Simulation summary

With r2SCAN+rVV10, we obtain for a stack of MoS2, MoS2 and WS2 (bottom to top) in AbA CaC BcB stacking (sites lettered from the bottom, anions in capitals, strained to a common lattice) (remark: not checked against measurements) a lattice constant of 3.172 Å, a MoS2 layer strain (biaxial) of 0.02 %, a WS2 layer strain (biaxial) of -0.04 %, an interlayer E_bind (per interface) of 21.99 meV Å⁻², a Δφ (electrostatic potential in vacuum, above minus below) of 141.4 mV and a vertical electric polarisation P_2D (upwards taken as positive) of 1.252 pC/m.
With rev-vdW-DF2, we obtain for a 4-layer stack of MoSi2N4 in AbBcBbA BcCaCcB CaAbAaC AbBcBbA stacking (site letters run upward through the stack, cations lowercase and anions uppercase) (remark: not checked against measurements) a lattice constant set equal to that of the freestanding monolayer of 2.903 Å, an interlayer E_bind (per interface) of 22.92 meV Å⁻², a Δφ (electrostatic potential in vacuum, above minus below) of 410.8 mV and a vertical electric polarisation P_2D (upwards taken as positive) of 3.637 pC/m.
With rev-vdW-DF2, we obtain for 4L MoS2 in the AbA/CaC/AcA/CbC configuration (site letters run upward through the stack, cations lowercase and anions uppercase) (remark: not checked against measurements) a lattice constant set equal to that of the freestanding monolayer of 3.163 Å, an interlayer E_bind (per interface) of 22.68 meV Å⁻², a Δφ (electrostatic potential in vacuum, above minus below) of 0.0 mV and a vertical electric polarisation P_2D (upwards taken as positive) of 0.000 pC/m.
Calculations on a 5-layer stack of WS2 in AbA BcB AbA BaB CbC stacking (site letters run upward through the stack, cations lowercase and anions uppercase) with optB86b-vdW (remark: not checked against measurements) yield a lattice constant set equal to that of the freestanding monolayer of 3.168 Å, an interlayer E_bind (per interface) of 25.18 meV Å⁻², a Δφ (electrostatic potential in vacuum, above minus below) of 57.7 mV and a vertical electric polarisation P_2D (upwards taken as positive) of 0.511 pC/m.
With LDA, we obtain for an antiparallel PtSe2 bilayer undergoing an interlayer translation from the AbC AcB to the AbC BaC registry (layers pressed together at 1 GPa, registry given from bottom to top, anions as capital letters) (remark: not checked against measurements) a lattice constant set equal to that of the freestanding monolayer of 3.679 Å, a change in the electrostatic potential discontinuity, top-side minus bottom-side vacuum of -240.0 mV, a switchable 2D polarisation (half the magnitude of the change in vertical dipole per unit area) of 1.063 pC/m, an interlayer slip barrier of 47.16 meV per unit cell, an area-normalised energy barrier to interlayer sliding of 4.024 meV Å⁻² and a max. interlayer shear stress of 956 MPa.
Calculations on R-type (parallel) bilayer InSe sliding from the AbbA BccB state to the AbbA CaaC state (layers pressed together at 0.5 GPa, registry given from bottom to top, anions as capital letters) with LDA (remark: not checked against measurements) yield a lattice constant set equal to that of the freestanding monolayer of 3.951 Å, a change in the electrostatic potential discontinuity, top-side minus bottom-side vacuum of 33.0 mV, a switchable 2D polarisation (half the magnitude of the change in vertical dipole per unit area) of 0.146 pC/m, an interlayer slip barrier of 27.65 meV per unit cell, an area-normalised energy barrier to interlayer sliding of 2.045 meV Å⁻² and a max. interlayer shear stress of 457 MPa.
Calculations on 1L PtSe2 sliding on 1L ZrS2 in parallel orientation from AbC-AbC to AbC-BcA stacking (stacking notation starts at the bottom, capitals mark anions, common in-plane lattice imposed on the layers) with optB86b-vdW (remark: not checked against measurements) yield a lattice constant of 3.682 Å, a change in the electrostatic potential discontinuity, top-side minus bottom-side vacuum of 56.4 mV and a switchable 2D polarisation (half the magnitude of the change in vertical dipole per unit area) of 0.250 pC/m.
Calculations on a 5-layer stack of WSe2 in AbA BcB AbA BaB CbC stacking (site letters run upward through the stack, cations lowercase and anions uppercase) with LDA (remark: not checked against measurements) yield a lattice constant set equal to that of the freestanding monolayer of 3.252 Å, a Δφ (electrostatic potential in vacuum, above minus below) of 65.4 mV and a vertical electric polarisation P_2D (upwards taken as positive) of 0.579 pC/m.